Simulation summary

Within r2SCAN, orthorhombic ErAlGeO$_5$ [Pbam] is found to have a formation energy per atom of -3.04 eV/atom.
AlB2-type ZrB2 [P6/mmm] (no spin) was studied in r2SCAN, where its formation energy per atom equals -1.06 eV/atom. In the lab, ZrB2 (P6/mmm) shows a formation enthalpy of -78 kcal/mol, or -1.13 eV/atom (single crystal, 298.15 K).
Within r2SCAN, tetragonal RbCu$_4$Se$_3$ [P4/mmm] is found to have a formation energy per atom of -0.45 eV/atom.
orthorhombic V$_5$B$_6$ [Cmmm] was studied in r2SCAN, where its formation energy per atom equals -0.89 eV/atom.
Within r2SCAN, hexagonal Sc$_3$Ni$_2$In$_4$ [P-6] is found to have a formation energy per atom of -0.54 eV/atom.
Within r2SCAN, rhombohedral Sr$_5$Al$_9$ [R-3m] is found to have a formation energy per atom of -0.29 eV/atom.
monoclinic Pr$_7$GaNb$_8$O$_{32}$ [C2] was studied in r2SCAN, where its formation energy per atom equals -3.25 eV/atom.
orthorhombic Ho$_3$Cu$_4$Ge$_4$ [Immm] was studied in r2SCAN, where its formation energy per atom equals -0.70 eV/atom.